Formula  Space group  Method  Remark  Alloy formation enthalpy from the P4/mmm parent compounds Ti₃MoCu₂ and Ti₃MoNi₂ [meV atom⁻¹]
Cu3 Mo2 Ni1 Ti6  I4mm, no. 107  AM05  doubtful: it includes the strain energy of another functional's geometry  2.181